When AsHTe₃ (No. 148) (at a pressure of 0.5 GPa) is calculated with PBE+D3(BJ), the average volume per atom is 22.4 Å^3/atom. When L12 Cu₃Fe is calculated with EAM (force field) (remark: not the ground state), the Voigt–Reuss–Hill shear modulus is 40.49 GPa, the VRH Young's modulus is 110.0 GPa, the elastic stiffness c11 is 152.1 GPa, the elastic stiffness c12 is 119.0 GPa, the elastic stiffness c44 is 72.64 GPa and the Poisson's ratio (Voigt–Reuss–Hill average) is 0.359. When CdSeTeZn (No. 156) ([112̄0] axis strained by +2.4%, remaining dimensions unchanged) is calculated with Stillinger-Weber (force field), the lowest optical phonon frequency at Γ (imaginary shown as negative) is 68.20 cm⁻¹. When Co₄NiSi₁₀ (No. 166) (+0.8% (101̄0) biaxial strain) is calculated with PET-OMAD-S (machine-learned potential), the strain-induced change in total energy is 1.476 meV per atom and the average in-plane stress (tensile positive) is 2.412 GPa. We ran vdW-DF-cx on ordered Ge₀.₅Si₀.₅O₂ (No. 150) and found that its electron effective mass m* is 0.90 m₀. When AlGa₃N₆Sc₂ (No. 10) is calculated with PET-OMat-S (machine-learned potential), the bulk modulus K is 192 GPa. We ran DFT-PBEsol on Ce₂HfO₆ (No. 71) (+1% uniaxial deformation along [100]) and found that its calculated E_gap is 1.97 eV. When NiPt (No. 221) (at a pressure of 1.5 GPa) is calculated with MACE-MPA-0 (machine-learned potential), the average volume per atom is 13.4 Å^3/atom. We ran DFT-PBEsol on MgPbPt₄ (No. 187) (at a pressure of 10 GPa) and found that its average volume per atom is 15.8 Å^3/atom. When AlB₄GaN₆ (No. 6) (-1% (001) biaxial strain) is calculated with DFT-PBEsol, the average volume per atom is 7.4 Å^3/atom. We ran DFT-PBEsol on Zn2SeS (P3m1) (+1% uniaxial strain along [11-20]) and found that its lowest optical phonon frequency at Γ (imaginary shown as negative) is 44.78 cm⁻¹, its ε∞ (isotropic average) is 6.639 and its directionally averaged long-wavelength refractive index is 2.577. We ran DFT-PBEsol on CN₃Nb₃Zr (No. 6) (-2.4% (001) biaxial strain) and found that its longest Zr–X distance (X = first-shell neighbor) is 2.254 angstrom and its strain along the (001) plane normal is 1.302 %. We ran DFT-PBE on Ge₂Nd₃Ni (No. 62) and found that its formation energy is -0.73 eV atom⁻¹. When AlB₂N₂P (No. 8) (-1% uniaxial deformation along [001]) is calculated with PBE+D3(BJ), the average volume per atom is 12.4 Å^3/atom. When AlCMoTi (No. 164) (at a pressure of 4 GPa) is calculated with DFT-PBEsol, the lowest optical phonon frequency at Γ (imaginary shown as negative) is 98.30 cm⁻¹. When β-moly disilicide is calculated with DFT-PBEsol (remark: doubtful: the gap is so narrow that the bands may be crossed or inverted), the calculated minimum direct band gap is 0.532 eV.